Simulation summary

## Al₂CuNi₂Ti [Amm2, #38], neutral Al vacancy defect (next to 4 Al, 2 Cu, 6 Ni and 2 Ti), 24-site supercell, all Δμ = 0 relative to the elemental phases
r2SCAN+rVV10 results
E_form: 2.2 eV

## Cu₂MgBa [P6₃/mmc, #194], (101̄0)-oriented surface, film thickness 7.8 Å
DFT-r2SCAN results
E_surf: 0.9 J/m2

## PtCs₂F₄Cl₂ [I4/mmm, #139], (100)-oriented surface, film thickness 10.4 Å
MGGAC results
VBM depth below vacuum: 7.4 eV

## germanium(IV) sulfide (GeS₂) [Fdd2, #43], I dopant on a S site (site 2 of 3), substitution level 1/24
HISS results
remark: doubtful
calculated largest energy gap near the Fermi level: 1.328 eV
expt.: undoped GeS2 (phase not stated): band gap = 3.4 eV

## Sn₂Ga₂In₃ [C2/m, #12], (110)-oriented surface, film thickness 9.1 Å
DFT-HSE06 results
DOS within ~0.2 eV of E_F: 0.329 states/eV per atom

## K₂RbCs₃Sb₂ [P3m1, #156], (112̄0)-oriented surface, film thickness 15.4 Å
DFT-r2SCAN results
calculated smallest direct gap: 0.384 eV

## cubic pyrochlore calcium pyroniobate
DFT (LDA) results
calculated largest energy gap near the Fermi level: 1.672 eV
calculated occupied-unoccupied gap: 1.672 eV
expt.: Ca2Nb2O7 (phase not stated): band gap = 4.3 eV (powder)

## BiAu₄Sr₄Sb [P4/m, #83]
PET-MAD-S 1.6 (machine-learned potential) results
VRH shear modulus G: 15.81 GPa
Hill Young's modulus E_H: 42.36 GPa
Γ-point frequency of the computational cell's topmost phonon branch: 143.5 cm-1
excess enthalpy over a mechanical mixture of P4/mbm Sr₂Au₂Bi and P4/mbm Sr₂Au₂Sb: 0.436 meV per atom
Poisson's ratio from the Hill-averaged bulk and shear moduli: 0.340
longitudinal sound speed in the polycrystalline material: 2.745 km s⁻¹

## ScAgGa [Immm], (100) surface, 8.9 Å film
DFT-r2SCAN results
work function Φ: 4.3 eV

## Ag5Pb2O6 [P-31m], neutral He interstitial, 39-atom cell, from the pure elements
DFT-HSE06 results
remark: doubtful: it includes the strain energy of another functional's geometry
E_form: 0.9 eV

## Al₅GaCo₆ [Cmmm, #65]
r2SCAN+rVV10 results
V/N: 11 A^3/atom

## Al₂CaSe₄ [I422, #97], (100)-oriented surface, film thickness 11.2 Å
DFT-HSE06 results
calculated smallest direct gap: 3.655 eV

## InGa3As2Sb2 [P-4m2]
DFT-r2SCAN results
V/N: 27 A^3/atom

## Ti₂PbCaO₆ [P4mm, #99], neutral Pb-on-Ca antisite defect, supercell size: 40 atoms
DFT-r2SCAN results
maximum atomic displacement in the host lattice: 0.169 Å

## CoRh₄V₄ [I4/mmm, #139]
DFT-HSE06 results
calculated band gap: 0.0 eV

## vacancy-ordered double perovskite potassium hexachlorotitanate, Ba dopant on a K site, substitution level 1/8
r2SCAN+D3(BJ) results
total magnetic moment per cell: 1 μB
maximum atom-resolved spin moment: 0.235 μB

## Zn₃CaGe₂ [C2/m, #12], (100)-oriented surface, film thickness 21.5 Å
HSE12s results
calculated band gap: 0.0 eV

## W₂VCN₂ [P6̄m2, #187], (112̄0)-oriented surface, film thickness 5.7 Å
DFT-PBEsol results
work function Φ: 4.6 eV

## Al₆NP₄As [Pm, #6], neutral P-on-As antisite defect, 48-site supercell, all Δμ = 0 relative to the elemental phases
DFT-PBEsol results
E_form: -0.5 eV

## Cd₂BaLi₂Ge₂ [R3̄m, #166]
DFT-PBEsol results
ΔE_f: -0.4 eV per atom

## Cu₁₂NbTi₂ [I4/m, #87]
PET-OMat-S (machine-learned potential) results
bulk modulus: 139 GPa

## Cu₂CaO₃ [Pmmn, #59], Au dopant on a Cu site, substitution level 1/16
DFT-r2SCAN results
unit-cell parameter a: 4.164 Å
b: 9.973 Å
lattice parameter c: 3.576 Å
mean dopant–neighbour distance over the 4 closest atoms: 2.064 Å
lattice volume change on a per-atom basis: 1.403 %

## MgCaBa₂Ge₂ [Pmc2₁, #26]
DFT-HSE06 results
V/N: 31 A^3/atom

## Al₄Ga₃P₆As [Cm, #8], neutral Ga vacancy defect (site 1 of 3), supercell size: 28 atoms
DFT-PBEsol results
remark: doubtful: the moment doesn't fit the electron count, so bands are partly filled on this k-mesh
total magnetic moment per cell: 0.723 μB
maximum atom-resolved spin moment: 0.150 μB

## Mo2CoB2 [Immm], (100) surface, 11.0 Å film
DFT (LDA) results
remark: doubtful: it includes the strain energy of another functional's geometry
E_surf: 4.6 J/m2

## BeCsCl₃ [C2/m, #12], (110)-oriented surface, film thickness 20.9 Å
DFT-PBEsol results
CBM depth below vacuum: 1.1 eV

## Zn₄Cu₃Ti [P4/mmm, #123], Mn dopant on a Cu site (site 2 of 3), substitution level 1/12
DFT-HSE06 results
remark: doubtful: it includes the strain energy of another functional's geometry
substitution energy: 1.4 eV

## GaZnHf₄ [P4/mcc, #124]
DFT-HSE06 results
remark: doubtful: it includes the strain energy of another functional's geometry
ΔE_f: -0.3 eV per atom

## silver aluminum oxide (AgAlO₂) [P6₃/mmc, #194], (101̄0)-oriented surface, film thickness 10.0 Å
DFT-HSE06 results
mean nearest-neighbour (NN) spacing: 1.933 Å
slab thickness between the outermost nuclei: 9.543 Å
shortest nearest-neighbor distance: 1.823 Å

## CdTlBr₃ [Pnma, #62], (001)-oriented surface, film thickness 22.8 Å
DFT-r2SCAN results
CBM depth below vacuum: 3.2 eV

## Cu₃Ta₄ [P6/mmm, #191]
DFT-HSE06 results
calculated band gap: 0.0 eV

## Ni₈Zr₃Mg [Cm, #8], neutral Mg-on-Zr antisite defect (next to 1 Mg, 12 Ni and 3 Zr), 36-site supercell, all Δμ = 0 relative to the elemental phases
r2SCAN+rVV10 results
E_form: 0.8 eV